Simulation summary

formula  system  method  remark  activation energy of the defect's diffusivity (charge +2, 100 to 400 °C) [eV]  log10 of the diffusivity's Arrhenius prefactor in cm²/s (charge +2, 100 to 400 °C)
oxygen vacancy in amorphous mixed Ga–Zn oxide, metal ratio Ga:Zn = 5:1  S4 (174-atom structural model)  DD-PBE0 + transition-state theory with r²SCAN prefactors  a learned potential made the glass; not checked against measurements  1.42  -1.6